Calculated properties

CuMg2(PO4)2 [No. 2] by r2SCAN+U => formation energy -2.56 eV/atom
C14H11CdClN4S [P-1] by r2SCAN+rVV10 => nearest neighbours (C–H) 1.07 Å, nearest neighbours (C–N) 1.17 Å, nearest neighbours (C–S) 1.63 Å, nearest neighbours (Cd–N) 2.28 Å, nearest neighbours (Cd–Cl) 2.59 Å
Y2NiPtO6 [No. 14] by r2SCAN+U => sizes of spin moments (with spin-orbit coupling, Ni) 1.66 μB, net spin moment (with spin-orbit coupling) 1.99 μB per formula unit
Mn2O3Br [No. 62] by r2SCAN+U => shear modulus 46.4 GPa, Young's modulus 120 GPa, Poisson ratio 0.29, density 4.80 g/cm³, hydrostatic bulk modulus 94.7 GPa, universal anisotropy index 0.99
K2BiCrSe4 [No. 10] by r2SCAN+rVV10 => energy above hull 61 meV/atom, cohesive energy 3.34 eV/atom, density 5.08 g/cm³, formation energy with spin-orbit coupling -0.931 eV/atom
C6H8O6U [No. 2] by r2SCAN+rVV10 shifted to the HSE06 gap => refractive index at long wavelengths 1.68, electronic permittivity 2.81, refractive index at 589 nm 1.70, birefringence at long wavelengths 0.092, birefringence at 589 nm 0.099, Abbe number 41
La10US16 [No. 81] by r2SCAN meta-GGA => mean Bader basin volume (La) 20.7 Å³, mean Bader basin volume (U) 21.1 Å³, mean Bader basin volume (S) 27.4 Å³
PdInSn3 [C2/m] by r2SCAN meta-GGA => mean Bader charge (Pd) -0.88 e, mean Bader charge (In) 0.33 e, mean Bader charge (Sn) 0.18 e
CaBeF4 [No. 141] by r2SCAN meta-GGA => distance to the next valence band 0.02 eV
Ba2Ca3Pd4 [P21/c] by r2SCAN meta-GGA => mean Bader charge (Ba) 1.12 e, mean Bader charge (Ca) 1.31 e, mean Bader charge (Pd) -1.54 e
CrV6Sb3O24 [No. 146] by r2SCAN+U => electrons per atom (filled shells, Cr 3d) 4.0, band centre from the valence band top (filled shells, Cr 3d) -2.15 eV, electrons per atom (filled shells, V 3d) 2.9, band centre from the valence band top (filled shells, V 3d) -3.83 eV, electrons per atom (filled shells, Sb 5s) 0.6, band centre from the valence band top (filled shells, Sb 5s) -8.68 eV
Ca2BN2F [No. 62] by r2SCAN meta-GGA => energy above hull 0.0 meV/atom, cohesive energy 5.57 eV/atom, density 2.76 g/cm³; vs measured: density 2.745 g/cm³ (orthorhombic, from X-ray cell)